Simulation summary

At the DFT (r2SCAN) level, Ca1 Ir2 Sb2 (P4/nmm) shows a worst-axis ρ$_{0λ}$ of 57.3 ×10⁻¹⁶ Ω m². According to DFT (r2SCAN), Ca1 Cr4 S8 (R$\bar{3}$m) has a worst-axis ρ$_{0λ}$ of 102 ×10⁻¹⁶ Ω m² and a spin polarization of the current of 90 %. According to DFT (r2SCAN), La1 Mn2 Si3 (Cmcm) has a worst-axis ρ$_{0λ}$ of 58.3 ×10⁻¹⁶ Ω m². According to DFT (r2SCAN), In1 Se2 Ta1 (P$\bar{6}$m2) has a worst-axis ρ$_{0λ}$ of 45.1 ×10⁻¹⁶ Ω m². At the DFT (r2SCAN) level, MgNiAl4 (Pmma) shows a worst-axis ρ$_{0λ}$ of 22.3 ×10⁻¹⁶ Ω m². According to DFT (r2SCAN), Mo6 V1 W1 (P4/mmm) has a worst-axis ρ$_{0λ}$ of 8.92 ×10⁻¹⁶ Ω m². According to DFT (r2SCAN), Au8 Cu2 Pd3 (P2/m) has a worst-axis ρ$_{0λ}$ of 15.8 ×10⁻¹⁶ Ω m². According to r²SCAN+rVV10, Ge2 Si1 Te3 Y6 (C2/m) has a worst-axis ρ$_{0λ}$ of 100 ×10⁻¹⁶ Ω m². At the r²SCAN+rVV10 level, Ba1 S2 Y1 (R3m) shows a worst-axis ρ$_{0λ}$ of 31.3 ×10⁻¹⁶ Ω m². At the DFT (r2SCAN) level, Au2 Ir1 Y5 (Pbam) shows a worst-axis ρ$_{0λ}$ of 33.3 ×10⁻¹⁶ Ω m². According to DFT (r2SCAN), Ga5 Ir4 Ni1 (P4/mmm) has a worst-axis ρ$_{0λ}$ of 20.4 ×10⁻¹⁶ Ω m². According to DFT (r2SCAN), Al7 Hf3 Pd2 (R$\bar{3}$m) has a worst-axis ρ$_{0λ}$ of 26.5 ×10⁻¹⁶ Ω m². At the DFT (r2SCAN) level, Al3 Mg1 Ni2 (P4/mmm) shows a worst-axis ρ$_{0λ}$ of 15.8 ×10⁻¹⁶ Ω m². According to DFT (r2SCAN), Ba2 Bi1 Cu1 O6 (I4/mmm) has a worst-axis ρ$_{0λ}$ of 585 ×10⁻¹⁶ Ω m². According to DFT (r2SCAN), Zr2GaP (Cmcm) has a worst-axis ρ$_{0λ}$ of 27.9 ×10⁻¹⁶ Ω m². According to DFT (r2SCAN), Sc3CuZn2 (P4/mmm) has a worst-axis ρ$_{0λ}$ of 13.1 ×10⁻¹⁶ Ω m².